Calculated properties

We ran HSE06 on a Sr$_{3}$AlAs$_{3}$(201) slab [Cmce, orthorhombic] (terminated by Sr over As, Sr, As, Al, Sr, As and Sr, from the bulk band edges) and found that its ionization energy is 3.64 eV.
When a Si$_{2}$Te$_{3}$S(20$\bar{1}$) slab [Cm, monoclinic] (terminated by Te over S, from the bulk band edges) is calculated with HSE06, the ionization energy is 5.66 eV.
We ran r2SCAN+rVV10 on a Mg$_{4}$TeSe$_{3}$(10$\bar{1}$16) slab [R3m, rhombohedral] (terminated by Mg$_{4}$TeSe$_{3}$ over Mg$_{4}$TeSe$_{3}$, from the bulk band edges) and found that its ionization energy is 5.52 eV.
When the (01-12) surface of Ba3SrTa2O9 [P-3m1] (ending in half a plane of O over Ta, from the bulk band edges) is calculated with HSE06, the ionization energy is 6.19 eV.
When a SmCrS$_{3}$(101) slab [Pnma, orthorhombic] (terminated by S over Sm, from the bulk band edges) is calculated with r2SCAN (remark: 4f levels left out), the ionization energy is 5.77 eV.
We ran r2SCAN on a K$_{2}$(OH)Br(001) slab [P2$_{1}$/m, monoclinic] (terminated by K over Br, from the bulk band edges) and found that its ionization energy is 4.75 eV.
We ran r2SCAN on the (001) surface of Te2O5 [P21] (ending in O over Te, from the bulk band edges) and found that its ionization energy is 7.65 eV.
We ran r2SCAN+rVV10 on a KPrSiS$_{4}$(10$\bar{1}$) slab [P2$_{1}$, monoclinic] (terminated by Pr over S, from the bulk band edges) (remark: 4f levels left out) and found that its ionization energy is 5.30 eV.
When a sodium peroxide(11$\bar{2}$0) slab [P$\bar{6}$2m, hexagonal] (terminated by 2 Na over Na and 6 O, from the bulk band edges) is calculated with r2SCAN, the ionization energy is 2.65 eV.
When the (113) surface of Cu2CdSiTe2Se2 [Fmm2] (ending in Cu over Se, from the bulk band edges) is calculated with HSE06, the ionization energy is 5.47 eV.
We ran r2SCAN on the (101) surface of CuSnIrS4 [Imma] (ending in half a plane of Sn over Cu, from the bulk band edges) and found that its ionization energy is 5.03 eV.
When a Ba$_{2}$Ag$_{2}$NiO$_{2}$Se$_{2}$(103) slab [I4/mmm, tetragonal] (terminated by half a plane of OSe$_{2}$ over BaAg, from the bulk band edges) is calculated with r2SCAN, the ionization energy is 4.71 eV.